We ran DFT-r2SCAN on an In3NSb2(100) slab (No. 119) (d_slab = 4.2 Å) and found that its electron work function is 4.51 eV. When RbNaTlBi (No. 160) is calculated with MACE-MPA-0 (machine-learned potential), the V/N is 42.1 Å^3/atom. We ran DFT-r2SCAN on a neutral vacancy on the In sublattice (V_In) (site 2 of 3) in ScIn6AlN8 (No. 12) (32-atom simulation cell, with respect to the elemental phases) and found that its E_f is 4.74 eV. We ran DFT-r2SCAN on a neutral Fe vacancy (next to 9 Fe, 1 Mn and 2 Ni) in MnFe4Ni (P-1) (36-atom cell) and found that its electronic density of states near the Fermi level (within about 0.4 eV) is 1.015 states/eV per atom, its spin polarization near the Fermi level is 2.77 %, its net spin magnetic moment per cell is 28.99 μB and its highest spin moment of any atom is 3.191 μB. We ran DFT-HSE06 on a (100) thin film of AgAl (≈9-Å-thick layer, film plane {110} in the underlying cubic frame, outermost Al exchanged for In) (remark: doubtful) and found that its electronic density of states near the Fermi level (within about 0.2 eV) is 0.337 states/eV per atom. We ran DFT-r2SCAN on an isolated sheet of Sr2SeBr2 (No. 166) (1L nanosheet) and found that its ionisation energy is 7.01 eV. We ran HSE12s on a Sb-on-Te substitution (Sb_Te) (10-fold site) in SmTl9Te6 (No. 87) (with 16.7% antimony) and found that its electronic density of states near the Fermi level (within about 0.4 eV) is 0.419 states/eV per atom, its spin polarization near the Fermi level is 17.56 %, its net spin magnetic moment per cell is 5.461 μB and its highest spin moment of any atom is 5.941 μB. When a neutral N self-interstitial (N_i) in BaLaNO (No. 29) (32-atom simulation cell, with respect to the elemental phases) is calculated with PBEsol+D3(BJ) (remark: doubtful: it includes the strain energy of another functional's geometry), the E_f is -0.09 eV. When Ruddlesden-Popper K3Ni2F7 is calculated with r²SCAN+rVV10 (remark: not the ground state), the theoretical largest spacing between adjacent energy levels near the Fermi level is 2.491 eV and the theoretical occupied-unoccupied gap is 2.491 eV. When BaMnP2S8 (P-3) is calculated with HSEsol, the theoretical band gap E_g is 0.60 eV. When V substituting for Ta in M-type GdTaO4 (C2/c) (1 in 4) is calculated with DFT-r2SCAN, the net spin magnetic moment per cell is 28 μB and the highest spin moment of any atom is 6.751 μB. We ran DFT-HSE06 on a RbAuC2(110) slab (No. 123) (d_slab = 6.3 Å) and found that its conduction band minimum below the vacuum level is 2.08 eV. We ran DFT-HSE06 on neutral Ga on the Si site (Ga_Si) in Fe3GaSi2 (No. 191) (supercell of 36 atoms) and found that its electronic density of states near the Fermi level (within about 0.4 eV) is 0.247 states/eV per atom, its spin polarization near the Fermi level is -29.22 %, its net spin magnetic moment per cell is 38.11 μB and its highest spin moment of any atom is 2.472 μB. When a Pt-on-Ag substitution (Pt_Ag) in AgCuAsO4 (No. 82) (substitution level 1/4) is calculated with DFT-HSE06, the ΔE_sub is 2.23 eV. When Ca4YSe5 (No. 87) is calculated with SevenNet-0 (machine-learned potential), the G_H is 26.50 GPa, the modulus of elasticity (Hill average) is 68.15 GPa, the elastic stiffness constant C11 is 99.70 GPa, the elastic stiffness constant C12 is 32.55 GPa, the elastic stiffness constant C13 is 25.36 GPa and the elastic stiffness constant C33 is 111.5 GPa. When neutral Ag on the Cu site (Ag_Cu) in FeAg2CuO4 (No. 10) (supercell of 32 atoms) is calculated with DFT-r2SCAN (remark: doubtful), the mean outward NN displacement Δr around the defect is 0.138 Å and the maximum change in position of a host atom is 0.138 Å.